Calculated properties

At the PBEsol+DMFT level, CrHfC2 in I41/amd shows a maximum long-time d-shell magnetic moment in the paramagnetic phase of 1.138 Bohr magnetons, a largest unscreened (instantaneous) d-shell local moment of 2.206 Bohr magnetons and a quasiparticle mass enhancement of 2.287.
According to PBEsol+DMFT, NiSnSb2 in P3m1 has a maximum long-time d-shell magnetic moment in the paramagnetic phase of 0.115 Bohr magnetons, a largest unscreened (instantaneous) d-shell local moment of 0.998 Bohr magnetons and a quasiparticle mass enhancement of 1.289.